Task: estimate the PET-MAD-S 1.6 (machine-learned potential) result for LuMn₄Al₈ (space group I4/mmm, No. 139) (sheared by +2.4% between the [110] and [001] axes).
Answer: E(ε) − E(0) 1.470 meV per atom and tangential stress 1.410 GPa

Task: estimate the PET-OMat-S (machine-learned potential) result for Ru₅Cu₂Al₇ (space group P4/mmm, No. 123) ((001) in-plane biaxial strain of +2.4%).
Answer: E(ε) − E(0) 14.00 meV per atom and mean in-plane stress (negative in compression) 6.862 GPa

Q: What does MACE-MPA-0 (machine-learned potential) give for calcite-type gallium borate (under biaxial strain of +3% in the (0001) plane, other dimensions fixed)?
A: The E(ε) − E(0) is 24.66 meV per atom and the mean in-plane stress (negative in compression) is 13.60 GPa.

Task: estimate the MACE-MPA-0 (machine-learned potential) result for In₇GaAs₈ (space group Pm, No. 6) ((001) in-plane biaxial strain of -1.5%).
Answer: E(ε) − E(0) 4.401 meV per atom and mean in-plane stress (negative in compression) -1.652 GPa

Task: estimate the PBE result for Nb₅O₁₂ (space group C2, No. 5) ((100) in-plane biaxial strain of -0.8%).
Answer: E(ε) − E(0) 0.608 meV per atom and mean in-plane stress (negative in compression) -0.785 GPa

Q: What does PET-OMat-S (machine-learned potential) give for GeSi₂C₂Sn (space group Cm, No. 8) ((100) in-plane biaxial strain of +0.75%)?
A: The E(ε) − E(0) is 1.413 meV per atom and the mean in-plane stress (negative in compression) is 1.922 GPa.

Task: estimate the EAM (force field) result for tungsten (W) ((110) in-plane biaxial strain of -1.5%).
Answer: E(ε) − E(0) 13.82 meV per atom and mean in-plane stress (negative in compression) -11.07 GPa

Q: What does PET-OMAD-S (machine-learned potential) give for W₆Ag (space group Fmmm, No. 69) ((100) in-plane biaxial strain of +0.8%)?
A: The E(ε) − E(0) is 2.189 meV per atom and the mean in-plane stress (negative in compression) is 2.712 GPa.

Task: estimate the GFN1-xTB (tight binding) result for WMo3S8 (space group P-6m2) (-0.8% biaxial strain in the (0001) plane) (remark: doubtful: it relaxed to a cell whose proportions differ from the given one's by over 8%).
Answer: E(ε) − E(0) 1.382 meV per atom and mean in-plane stress (negative in compression) -1.626 GPa

Task: estimate the MACE-MPA-0 (machine-learned potential) result for SnSi₃C₄ (space group P4̄3m, No. 215) ((111) in-plane biaxial strain of -0.5%).
Answer: E(ε) − E(0) 0.786 meV per atom and mean in-plane stress (negative in compression) -2.154 GPa

Q: What does PET-OMat-S (machine-learned potential) give for BeZnSe₂ (space group P3m1, No. 156) (sheared by +1.5% between the [11̄00] and [0001] axes)?
A: The E(ε) − E(0) is 0.489 meV per atom and the tangential stress is 0.497 GPa.

Task: estimate the PET-OMat-S (machine-learned potential) result for Cd₄SeSTe₂ (space group Pm, No. 6) ((001) in-plane biaxial strain of +2.4%).
Answer: E(ε) − E(0) 7.026 meV per atom and mean in-plane stress (negative in compression) 1.447 GPa